{"compound": "Pt", "space_group": "Fm-3m, #225", "system": "foreign Co atom on the (111) crystal face, unreconstructed stepped (332) surface, 12.8 Å wide terraces, close-packed B steps with triangular microfacets, one first-layer Pt at the terrace center replaced by Co every 8.3 Å parallel to the step", "method": "DFT-PBEsol", "vertical distance above the unrelaxed terrace plane [Å]": -0.18, "shortest Co-Pt interatomic distance [Å]": 2.62}